Formula	System	Functional	Remark	Core-level Br 3d5/2 binding-energy shift (relative to Br bonded to Br in gaseous Br2, after adding the adsorbate-free surface's work function) [eV]	Initial-state part of the Br 3d5/2 shift (relative to Br bonded to Br in gaseous Br2, after adding the adsorbate-free surface's work function) [eV]	Final-state (screening) part of the Br 3d5/2 shift (relative to Br bonded to Br in gaseous Br2, after adding the adsorbate-free surface's work function) [eV]
bare TiN(100)	Br atom (bonded to Ti of the surface; one of 2 alike) of reacted Br2 (split into 2 × Br (on Ti)), coverage 0.86 per nm²	r2SCAN ΔSCF on r2SCAN+rVV10 geometries	not checked against measurements; other products may be lower	-6.40	-3.84	-2.56